Formula & System & Functional & Remark & Net Ir growth per cycle (200 °C) [atoms/nm²] \\
\hline
thermal ALD of Ir on Ir(100) from Ir(MeCp)(chd), then H2O & doses: 10 Pa for 2 s then 100 Pa for 10 s, with 5 s purges, chd: 1,3-cyclohexadiene & a mean-field microkinetic model on rev-vdW-DF2 (worse than guessing on published processes) & this model missed its lab check; the precursor already loosens a ligand as it lands; the model has no sink for the precursor's carbon, so any that stays limits growth; no growth of Ir, with solid C favoured; that may be false, as this functional puts deposition too far uphill; not yet steady & 0.0053 \\